## BaZnF4 (space group Cmc21), (110) surface, ending in F over Zn
DFT (r2SCAN) results
isotropic part of the surface stress tensor (positive for tension): 0.9 N/m

## Y2Zr8O19 (space group #115), (0 0 1) facet, O termination above Y, from the bulk band edges
DFT (r2SCAN) results
IP: 7.80 eV

## alpha-SrAl2O4, (1 0 0) facet, O termination above 2 O, from the bulk band edges
DFT (r2SCAN) results
IP: 6.60 eV

## Ba3Ge2B6O16 (space group P-1), neutral Ba vacancy, site 1a at 0 0 0, Ba-rich
DFT (r2SCAN) results
unrelaxed formation energy E_f: 11.33 eV
change in total magnetization: 2 μ_B

## alpha-quartz SiO2 (space group #154), (B_Si + B_Si) complex
PBE0 results
(−/2−) double acceptor level above the valence band: 4.33 eV

## NdMgGa (space group #189), (11-21) facet, 2 Ga termination above 2 Nd
DFT (r2SCAN) results
E_vac − EF: 3.72 eV

## V4GeC2As (space group #187), (0001) facet, half a plane of As termination above V
DFT (r2SCAN) results
isotropic part of the surface stress tensor (positive for tension): 5.4 N/m

## BaMg(CO3)2 (space group #148), H_i defect
DD-RSH-CAM results
(+/−) transition level above the valence band: 5.09 eV
(+/−) transition level below the conduction band: 3.94 eV

## Sr3AlAs3 (space group #64), (1 0 0) facet, 2 Sr termination above 2 As, from the bulk band edges
hybrid DFT (HSE06) results
IP: 3.74 eV

## LiReO4 (space group #2), (0 1 0) facet, half a plane of O termination above LiO (out of Li2ReO2), Re, O and O, from the bulk band edges
hybrid DFT (HSE06) results
electron affinity χ: 3.53 eV

## Cu3PSe4 (space group #121), (1 0 1) facet, half a plane of Cu termination above Se and Cu, from the bulk band edges
hybrid DFT (HSE06) results
IP: 5.07 eV

## monoclinic Ga2O3, (C_O + Zn_Ga) complex
PBE0 results
remark: the host may rearrange around C_O–Zn_Ga(+5); C_O–Zn_Ga(+5) may not be converged
E_bind for (C_O-Zn_Ga) (q = +5) formed from C_O (q = +4) + Zn_Ga (q = +1) (positive means attraction): 4.12 eV